Calculated properties

Within r²SCAN, substitutional zinc on the rhodium site in tetragonal Rh$_2$Pt$_9$Au in P4/mmm, tetragonal (on 1 of 4 sublattice sites) is found to have a lattice constant a of 3.927 Å, a lattice constant c of 11.85 Å, a mean distance from the doped site to its 12 nearest neighbours of 2.759 Å and a change in volume per atom of -0.163 %.